Simulation summary

crystal  case  method  imaginary frequency magnitude [cm-1]  niobium–silicon interatomic distance for the additional bond joining the reactants [angstrom]  Nb-Si Mayer bond order (extra bond between the reactants)  niobium–hydrogen interatomic distance for the additional bond joining the reactants [angstrom]  Nb-H Mayer bond order (extra bond between the reactants)  sum of Hirshfeld charges on the atoms of the first reactant [e]
Nb(CH₃)₃Cl₂ + Si₂H₆ → Nb(SiH₃)(CH₃)₂Cl₂ + SiH₃CH₃ silylation transition state in the gas phase  singlet PES  ωB97X-D3(BJ)  274  2.60  0.53  1.87  0.38  -0.11